First-principles data

According to DFT (PBEsol), Si diffusion along the Σ17 (530)[001] symmetric tilt grain boundary in bcc Mo (remark: the same calculation in r2SCAN missed its lab check) has a segregation energy from the energetically most favorable site in bulk molybdenum (negative if exothermic) of -0.52 eV.